Within DFT-PBEsol, monoclinic BaSr2Zn3O6 (barium strontium zinc oxide) (space group C2) is found to have a theoretical energy band gap of 2.24 eV.